| Crystal | Space group | Method | C13 [GPa] | C33 [GPa] | C44 [GPa] | Voigt-Reuss-Hill Poisson ratio ν_VRH |
|---|---|---|---|---|---|---|
| SrPdO3 | P63mc | DFT-PBEsol | 29.89 | 231.9 | 1.94 | 0.377 |